Compound & Symmetry & Theory & Remark & Formation energy from the elements [eV/atom] \\
\hline
Ti3Te2Se & C2/m & r2SCAN+D3(BJ) & - & -0.9 \\
CaGe4O9 & C2 & DFT-PBEsol & - & -2.0 \\
GaCuMn4C2 & P-6m2 & BEEF-vdW & - & -0.1 \\
C16H22Br6F2N2Sn & P-1 & BEEF-vdW & - & -0.3 \\
RuGaCl6 & R-3 & DFT-r2SCAN & - & -0.9 \\
SnBi2Se2Te2 & Imm2 & DFT-PBEsol & - & -0.2 \\
TiCaH6 & R-3m & DFT-r2SCAN & - & -0.1 \\
Cs2AsGeH & P2_1/m & vdW-DF-cx & doubtful: it includes the strain energy of another functional's geometry & -0.5 \\
FeLaC2 & Cc & DFT-PBEsol & - & -0.2 \\
InRh2Nb2 & I4/mmm & DFT-HSE06 & doubtful: it relaxed to a cell whose proportions differ from the given one's by over 8% & -0.5 \\
ZnPb2S3 & Amm2 & SevenNet-0 (machine-learned potential) & - & -0.4 \\
PdTiSi & Pnma & AM05 & doubtful: it includes the strain energy of another functional's geometry & -0.9 \\